Within RPBE on r²SCAN geometries, La on Ru's site in amorphous Ru37Ta37N26 (mean over sites) (remark: not checked against measurements; a learned potential made the glass; some hops differ from the host atom's; only 1 site gave a value; sites were chosen for an easy hop of the host's atom) is found to have a binding energy of the solute–V_Ru pair at neighbouring sites (positive = bound) of 0.62 eV.
Within rev-vdW-DF2, the elementary step Al(CH3CH(CH2)CH3)3I(ads) → Al(CH3CH(CH2)CH3)3(ads) + I(ads) on ZrAl3(110) (D0₂₃ structure, Al termination) (remark: a reactant or product has no intact minimum) is found to have a breaking Al-I bond distance at the TS of 3.94 Å, a modulus of the imaginary harmonic frequency of the transition structure on a rigid slab of 24 1/cm, a q_Bader(ads) at the TS of -0.85 e and a zero-point energy correction to the forward activation energy of 0.01 eV.
Within r2SCAN meta-GGA, the (C_S + Re_Mo) complex in 2H-moly disulfide (2H polytype, at the measured lattice, charge 0, Cs symmetry, local vibrational mode: the 3rd highest of 3) is found to have a harmonic vibrational frequency of 588 1/cm and a harmonic frequency with ¹³C substituted for ¹²C at the defect C atom of 567 1/cm.
The band of the antisymmetric C-H stretch of CH3 bonded to Si (6 modes per cell) at the reacting site after the step O-H* + SiMe3(NMe2) → O-SiMe3* + HNMe2 on GaAs(110) passivated with one OH group on every outermost Ga and one H atom on every outermost As (1.4 nm² per periodic cell) was studied in r²SCAN+rVV10 (remark: the product may have lower forms), where its mean bond distance of the stretching bonds equals 1.095 Å and its interatomic force constant along the bond axis, from the Cartesian Hessian equals 29.9 eV/Å².
Within HSE06 ΔSCF on r²SCAN+rVV10 geometries, a C atom (bonded to H and 2 C; one of 5 alike) of intact adsorbed aniline on Si0.5Ge0.5(100)-(2×1), with one Cl on each dimer atom (coverage 0.82 per nm²) (remark: not checked against measurements; one random arrangement of the alloy) is found to have a C 1s BE shift vs. C bound to H and 2 C in aniline vapor, averaged over 5 such atoms of 0.42 eV.
Within B3LYP-D4/C-PCM with no outer waters, the aqueous species Zr(C5H7O2)2(H2O)4²⁺ (square antiprismatic, singlet, ligand bound by 4 carbonyl O; ligand, in any protonation state: acetylacetonate) is found to have a harmonic wavenumber of the highest-frequency mode of 3818 1/cm.
Within optB86b-vdW, a 5-layer stack of InSe in AbbA CaaC AbbA BccB CaaC stacking (sites labeled bottom to top, uppercase for anions and lowercase for cations) (remark: not checked against measurements) is found to have a lattice constant (fixed at the monolayer value) of 4.022 Å, a potential step (top vacuum minus bottom vacuum) of -11.6 mV and an out-of-plane polarization P_2D (positive upward) of -0.103 pC/m.
The reaction O-H* + SnBr4 → O-SnBr3* + HBr (first ligand exchange) on α-cristobalite SiO2(101) slab with 4.9 single Si–OH groups per square nanometer of surface (A_cell = 1.63 nm²) was studied in transition-state theory on r²SCAN+rVV10 (remark: this method missed its lab check on barriers; the products lie above the transition state), where its log10 of the rate constant (s⁻¹) for reaction from the adsorbed state at 300 °C equals 5.5 and its log10 of the rate constant (s⁻¹) for reaction from the adsorbed state at 400 °C equals 6.4.
Within r²SCAN on HSE06 geometries, the (C_B + N_B) complex in h-boron nitride (at the measured lattice, charge 0, spin 1/2, about C1 symmetry, nucleus: N with 1 C at 1.28 Å and 1 B at 1.44 Å, 2.21 Å from the atom with the most spin) is found to have a CQ(¹⁴N) of -3.98 MHz and a local spin population from Voronoi analysis of 0.063 electrons.
A neutral Bi atom on Ge's site in clean Ge(111)-(2×2) with adatoms (in-plane supercell area 1.66 nm²) was studied in RPBE//r²SCAN+rVV10 (remark: r2SCAN+rVV10 missed its lab check), where its E_seg(L6→adatom), negative for favourable segregation equals -1.53 eV, its ΔE_seg from atomic layer 6 to an adatom-capped site of atomic layer 1 (top layer = 1), negative if favourable equals -1.08 eV, its layer-6-to-top-layer threefold-site segregation energy, negative if favourable equals -1.30 eV, its total-energy difference E_2nd layer − E_6th layer equals -0.70 eV and its E_seg (layer 6 → layer 3), negative if favorable equals -0.41 eV.
Within r2SCAN meta-GGA, a Ga atom (bonded to 4 O; 3.68 Å from the defect) at an O vacancy (charge +2; the missing O was bonded to 1 In and 2 Ga; nearest metals Ga at 2.4 Å, Ga at 2.6 Å, In at 2.6 Å, In at 3.0 Å and Ga at 3.1 Å) in amorphous In-Ga oxide (In:Ga = 1:5) (remark: such values missed their lab check; a learned potential made the glass; includes a lasting rearrangement of the glass; the sign means little, as η is near 1) is found to have a NQCC C_Q for Ga-71 of -27.9 MHz and an asymmetry ηQ of the quadrupole coupling tensor of 0.94.
Within TASK on r²SCAN geometries, InGaZnO4 (R3m) with Br on 1.56% of the O sites (7.7×10²⁰ cm⁻³) (crystal with Ga and Zn in separate layers, periodic array of neutral dopants, site beside 1 Ga and 3 Zn, at the undoped r2SCAN lattice, no spin-orbit coupling) (remark: not checked against measurements) is found to have a valence-band shift ΔEv relative to the undoped crystal, aligned at the host cores of -0.087 eV, a valence-band-edge spectral weight after doping of 88 %, a proportion of the VBM wavefunction residing on Br of 0.9 %, a host-core-aligned shift of the conduction band minimum (CBM) with doping of -0.046 eV, a retained spectral weight at the conduction band minimum (CBM) of 98 % and a Br-projected weight of the conduction-band edge of 0.5 %.
Vacancy-mediated migration of palladium in cubic columbium carbide (NbC) (Fm-3m) (substituting for C, as a complex with a vacant C site) was studied in RPBE on r²SCAN geometries (remark: the same calculation in r2SCAN missed its lab check; the ideal crystal is unstable in this method), where its diffusion activation energy at constant vacancy concentration equals 2.80 eV.
A Ga atom (bonded to 4 O at 1.82 to 1.88 Å) in amorphous In-Ga mixed oxide with a molar In-to-Ga ratio of 1:2 (melt-quench model no. 4, without defects) was studied in r2SCAN meta-GGA (remark: such values missed their lab check; a learned potential made the glass), where its NQCC C_Q for Ga-71 equals 8.2 MHz and its asymmetry ηQ of the quadrupole coupling tensor equals 0.75.
H_i near the interfaces of the HfO2/SiO2/Si(110) stack (1.2 Å into the Si from interface 1, the upper (110) face of Si against SiO2, bonded to 1 O at charge +1, bonded to 1 Si at charge -1) was studied in HSE06 hybrid DFT (remark: one site in one model; a metastable level; its depth differs with its charge; this method missed its lab check; includes rebonding), where its ΔQ = (Σ mi ΔR_i²)^½ between charge states 0 and -1 equals 9.6 amu^½ Å.
Within LC-ωPBE-D3(BJ)/SMD//B3LYP-D4, the aqueous cleavage of the Si-H bond of SiH2(CH3)-H (a cluster model of hydrogen-rich SiC or SiCO) by F⁻ (3 extra explicit H2O, [etchant] = 1 M, associative alternative to the lowest pathway found) (remark: this method missed its lab check; rough, as a constrained structure stands in for a saddle) is found to have a Gibbs energy of activation at 25 °C taken as the largest increase from the reactants or any preceding minimum of 121.5 kJ mol⁻¹.
an unsupported (111) nanosheet comprising 6 cationic layers of orthorhombic Pca21-ZrO2 (polar axis c, with 1 × (OH⁻ added on the positive face and H⁺ added on the negative face), doped with 1 La for Zr and 1 interstitial H per 46 Å² cell, dopants in the middle layers) was studied in PBEsol on r²SCAN+rVV10 geometries (remark: not checked against measurements), where its ΔE_sol (host + hexagonal La2O3 + H2O → doped host + monoclinic ZrO2) equals 0.252 eV per La.
Within ωB97X-D3(BJ), the addition reaction WOF4 + H2S → W(OH)(SH)F4 in the gas phase is found to have an entropy of reaction at 298 K and 1 bar of -138.3 J/(mol K) and a zero-point vibrational energy contribution to the heat of reaction of 11.6 kJ mol⁻¹.
Within binary-encounter-Bethe (BEB) theory on G0W0 levels//ωB97X-D3(BJ), gaseous PH(NMe2) (name: (dimethylamido)hydridophosphorus) (remark: not checked against measurements) is found to have an electron-impact total ionization cross section (TICS) at 50 eV of 12.3 Å², an electron-impact total ionization cross section (TICS) at 70 eV of 12.8 Å², an electron-impact total ionization cross section (TICS) at 100 eV of 12.2 Å², an electron-impact total ionization cross section (TICS) at 200 eV of 9.41 Å², an electron-impact total ionization cross section (TICS) at 500 eV of 5.41 Å² and an electron-impact total ionization cross section (TICS) at 1000 eV of 3.25 Å².
inward diffusion of nitrogen at the Si-terminated (021) surface of C49 TiSi2 (axes a < c < b, 1.2 N atoms/nm², from its most stable site up to 2.37 Å deep to that 2.37 to 4.73 Å deep) was studied in RPBE on rescaled rev-vdW-DF2 geometries (remark: not checked against measurements; the real surface would probably be partly covered by its own adatoms), where its energy barrier for the entire pathway, neglecting zero-point vibrational energy equals 1.52 eV.
Within harmonic transition-state theory on rev-vdW-DF2, the reaction Ru(hfac)2(CO)2* → Ru(hfac)(CO)2* + hfac* on Ru(0001) precovered with 5.0 O per nm² (1.59 nm² cell, hfac: hexafluoroacetylacetonate) (remark: this method missed its lab check on clean surfaces' barriers; the barrier may be too high, as the path starts above the reactants' lowest state; any barrier to entering the layer is left out; DFT didn't follow the whole path; may be too fast, as any rise to the separated fragments isn't counted) is found to have a log10(sr) at 300 °C, with sr the reactive sticking coefficient without blocking by the layer of 0.0.
The (Al_Hf + C_O) complex in hafnium zirconate (HfZrO4) (Pc) (polar orthorhombic phase, Hf and Zr in alternate (001) planes, charge +3, at a 3-fold site of O, C1 symmetry, local vibrational mode: the highest of 3) was studied in r2SCAN meta-GGA, where its proportion of the vibrational mode's kinetic energy localised on the carbon of the defect equals 0.61, its modal KE fraction (O neighbour, 1.29 Å from defect C) equals 0.29 and its modal KE fraction (O neighbour, 1.30 Å from defect C) equals 0.08.
Within r²SCAN+rVV10, Sr/Ta-codoped Hf0.5Zr0.5O2 in the antipolar Pbca phase, 3.12 cation% Sr and 6.25 cation% Ta (fully relaxed, single Zr15Hf14Ta2SrO64 SQS) (remark: not checked against measurements) is found to have a smallest pseudocubic lattice constant of 5.019 Å, a length of the middle pseudocubic axis of 5.075 Å and a longest pseudocubic lattice constant of 5.246 Å.
The reaction Si-O + CH3OH → Si-OCH3 + H-O of one molecule with one Si-O bond in phosphosilicate glass with one P to eight Si (modelled as Si32P4O74) (at one 1.63 Å bond picked for a low transition state, with the attacked Si bonded to 4 O, and the leaving O to 1 P and 1 Si at an angle of 155° to the bond) was studied in rev-vdW-DF2 on r²SCAN+rVV10 geometries (remark: barely checked against measurements; the glass is a bond-switching model; probably about 0.2 eV too low, to judge by coupled cluster on molecules), where its transition-state energy relative to the gas-phase molecule and pristine glass equals 0.26 eV and its transition-state energy above the molecule's lowest state beside the bond equals 0.64 eV.
the reaction Al(N(CH3)2)2* + Ti(CH3)Cl3* → Al(N(CH3)2)2Cl* + Ti(CH3)Cl2* on Al-terminated Al3Ti(110) was studied in rev-vdW-DF2, where its breaking Ti-Cl bond distance at the TS equals 2.50 Å, its r(Al···Cl) of the newly forming bond in the transition structure equals 3.02 Å, its modulus of the imaginary harmonic frequency of the transition structure on a rigid slab equals 55 1/cm and its zero-point energy correction to the forward activation energy equals 0.00 eV.
a polar Pca2_1 Hf0.5Zr0.5O2(001) slab between the (110) faces of two tungsten electrodes shorted together (8 cation planes thick, ordered alloy, bcc W strained to fit the film, abrupt single-domain model, polarization counted from cubic fluorite, with Nb in place of the metal of the electrode's first plane at its top interface, polarized away from the top interface, planes counted from the interface that the polarization points away from) was studied in r²SCAN+rVV10 (remark: not checked against measurements), where its g(EF) for cation layer 1 equals 0.15 per eV per cation, its g(EF) for cation layer 2 equals 0.0074 per eV per cation, its g(EF) for cation layer 3 equals 0.00060 per eV per cation, its g(EF) for cation layer 4 equals 5.5e-05 per eV per cation, its g(EF) for cation layer 5 equals 5.2e-05 per eV per cation and its g(EF) for cation layer 6 equals 0.00061 per eV per cation.
Within HSE06 hybrid DFT, Ga on Zr's site next to Sc on Zr's site in monoclinic ZrO2 (P21/c) (charge -1, spin 1/2, about C1 symmetry, nucleus: Zr with 7 O at 2.05 to 2.27 Å, 3.68 Å from the atom with the most spin) (remark: this charge is never the stable one) is found to have a quadrupolar coupling constant of ⁹¹Zr of -24.6 MHz, an asymmetry of the EFG tensor of 0.31, a local spin population from Voronoi analysis of -0.001 electrons and a d contribution to the site's PAW-sphere spin magnetisation of -0.001 electrons.
a vacancy on the Si site near the interface of SiO2 on the polar faces of 4H-polytype SiC, model 3 (SiO2/4H-SiC(0001) (Si face) interface 1, site in the 4H-SiC 5.8 Å from the interface, 4 C neighbours) was studied in HISS (remark: one site in one model; shallow levels aren't counted; the defect moves or rebonds away from this site; includes a wider rearrangement of the stack), where its stable charge state q at EF = EV (4H-SiC) equals 2 e and its defect charge state with the Fermi level at the conduction band edge of 4H-SiC equals -3 e.
Within HSE06 ΔSCF on HSE06+D3(BJ) geometries, a Hf atom (bonded to 7 O at 2.01 to 2.73 Å; 2.5 Å from the defect's centre; 5.3 Å into the amorphous HfO2 from the interface) at an O vacancy (charge +2; 5.1 Å into the amorphous HfO2 from the interface) in a stack of amorphous HfO2 on monolayer MoS2 (remark: atoms' shifts narrowly missed their lab check; one small model of the interface; includes a wider rearrangement of the stack; the frozen core made Hf's shifts 21% too large in test molecules) is found to have a Hf 4f binding energy shift relative to the average inside the defect-free amorphous HfO2 of 0.58 eV.
Within optB88-vdW//rev-vdW-DF2, SiF2CH3* dissociation to SiFCH3* + F* on the CoSi2(110) surface exposing both Co and Si (remark: the same calculation in rev-vdW-DF2 missed its lab check) is found to have a transition-state energy relative to the adsorbed reactant of 0.46 eV.
Within PW6B95-D3(BJ)//ωB97X-D3(BJ), the product complex of the gas-phase ligand exchange InF3 + GeH4 → InHF2 + GeH3F (singlet) (remark: not checked against measurements) is found to have an enthalpy relative to the separated reactants at 298 K of -111.7 kJ mol⁻¹.
The (In_Hf + H_i) complex in baddeleyite-type hafnium(IV) oxide (total magnetic moment 1 μB for q = -1 and 0 μB for q = -2, metastable configuration at q = -2) was studied in HSE06 hybrid DFT (remark: one charge is never the lowest (negative U); a lower electronic state was found; the pair isn't bound at some charges; one charge would lose its carrier to a band; the host also self-traps holes; such energies were too low in their lab check), where its vertical emission energy for radiative hole capture at charge state -2 equals 4.98 eV.